We ran GGA-PBE on Heusler ZrCu2Al (space group Fm-3m) and found that its ΔE$_{f}$ is -0.37 eV atom⁻¹.
When SnWO5 (space group Amm2) is calculated with GGA-PBE, the ΔE$_{f}$ is -1.70 eV atom⁻¹.
When Sn2S3Se (space group P21/m) is calculated with r2SCAN+rVV10 (remark: doubtful: it includes the strain energy of another functional's geometry), the ΔE$_{f}$ is -0.55 eV atom⁻¹.
When ordered Sr$_{0.5}$Ca$_{0.5}$PbO$_{3}$ (space group P4/mmm) is calculated with GGA-PBEsol, the ΔE$_{f}$ is -1.61 eV atom⁻¹.
When NaMgGa$_{8}$ (space group C2/m) is calculated with GGA-PBEsol, the ΔE$_{f}$ is -0.09 eV atom⁻¹.
We ran optB86b-vdW on V6SnGe (space group P-6m2) (remark: doubtful: it includes the strain energy of another functional's geometry) and found that its ΔE$_{f}$ is -0.10 eV atom⁻¹.
We ran r2SCAN+D3(BJ) on Li$_{2}$AgCl$_{3}$ (space group Immm) (remark: doubtful: it includes the strain energy of another functional's geometry) and found that its ΔE$_{f}$ is -1.62 eV atom⁻¹.
When Pb4SeSTe2 (space group P4/mmm) is calculated with r²SCAN, the ΔE$_{f}$ is -0.54 eV atom⁻¹.
When Ge$_{2}$Mn$_{2}$O$_{5}$ (space group P-3m1) is calculated with LDA (remark: doubtful: it includes the strain energy of another functional's geometry), the ΔE$_{f}$ is -1.47 eV atom⁻¹.
When Nb$_{2}$NO (space group R-3m) is calculated with GGA-PBE, the ΔE$_{f}$ is -1.25 eV atom⁻¹.
We ran LDA on cubic Laves phase LaAl$_{2}$ and found that its ΔE$_{f}$ is -0.51 eV atom⁻¹. When it is measured, the formation enthalpy is -36 kcal/mol (298 K).
When HgSnSTe (space group P4/mmm) is calculated with GGA-PBE, the ΔE$_{f}$ is -0.10 eV atom⁻¹.
When SnPbSTe (space group R3m) is calculated with GGA-PBEsol, the ΔE$_{f}$ is -0.25 eV atom⁻¹.
We ran LDA on Pb3Ti2SnO9 (space group P4mm) (remark: doubtful: it includes the strain energy of another functional's geometry) and found that its ΔE$_{f}$ is -2.22 eV atom⁻¹.
When PtVSe2Te2 (space group P2/m) is calculated with vdW-DF2 (remark: doubtful: it includes the strain energy of another functional's geometry), the ΔE$_{f}$ is -0.17 eV atom⁻¹.
We ran GGA-PBE on Cr$_{2}$RuB$_{2}$ (space group Cmcm) and found that its ΔE$_{f}$ is -0.37 eV atom⁻¹.